Computed values

Compound; Space group; Case; Functional; Remark; Electron work function [eV]
RuNi₂Cu(112̄0) surface; P6̄m2; 3.8 Å thin film; r2SCAN meta-GGA; doubtful; 4.27
Pt₅Ag₄(100) surface; I4/mmm; 8.5 Å thin film; r2SCAN meta-GGA; -; 4.74
TaVSi(100) surface; P4/nmm; 5.3 Å thin film; GGA-PBEsol; -; 4.52
Nb3Ir4Zn; P4/mmm; (110) surface, 4.0 Å film; HSE12; -; 4.53
Sc3Zn4Al2; C2/m; (110) surface, 7.7 Å film; r2SCAN meta-GGA; -; 4.13
Sc₄Bi₂O(100) surface; I4/mmm; 8.6 Å thin film; DFT-LDA; -; 3.68
ordered W₀.₆₂₅Mo₀.₃₇₅(101̄0) surface; R32; 6.1 Å thin film; GGA-PBEsol; -; 4.54
WIr₂In(110) surface; P4/mmm; 8.1 Å thin film; GGA-PBEsol; -; 4.73
Sc₂Rh₃Ga(101̄0) surface; P3̄m1; 7.6 Å thin film; r2SCAN+SOC; -; 3.76
LaRhPdGa₂(100) surface; P4/nmm; 8.7 Å thin film; HSE06 hybrid DFT; -; 3.72
Y3RuIn3Ge2; P-62m; (10-10) surface, 12.5 Å film; GGA-PBEsol; -; 3.31
Ca₄Mg(101) surface; I4/m; 11.1 Å thin film; HSE06 hybrid DFT; -; 2.73
ordered Hf₀.₇₅Zr₀.₂₅Fe(110) surface; P4/mmm; 8.8 Å thin film; GGA-PBEsol; -; 4.33
ZrMo₂Se₄Te₂; Cm; atomically thin sheet, 2 layers thick; DFT-LDA; doubtful; 5.21
CrB-type SrGe; Cmcm; (001) surface, 6.2 Å film; r2SCAN meta-GGA; -; 2.97
CsRu₂As₂(101) surface; I4/mmm; 15.5 Å thin film; GGA-PBEsol; -; 3.97
NiAl5; -; (110) film, about 8 Å thick, with Co for the outermost Al; GGA-PBEsol; -; 4.53
Zr₂Ni₂Sb(101) surface; P4/mbm; 9.6 Å thin film; HSE06 hybrid DFT; -; 3.42
Pd2PtGe2; Cmc21; (100) surface, 3.8 Å film; HSEsol; -; 4.85
VMo₂B₂(101) surface; P4/mbm; 6.9 Å thin film; DFT-LDA; -; 4.38
Mg2Sc3Ni2; -; (110) film, about 11 Å thick (on the ordered crystal's own axes), with In for the outermost Mg; r2SCAN meta-GGA; doubtful; 3.93
Y₄RhNi(010) surface; C2/c; 13.1 Å thin film; r2SCAN meta-GGA; -; 2.93
TaNb2Mo2Si10; Fmmm; (001) surface, 11.4 Å film; r2SCAN+D3(BJ); -; 3.76
pilsenite (Bi₄Te₃); -; (112̄0) surface plane, 4.5 Å thin film; GGA-PBEsol; doubtful; 3.96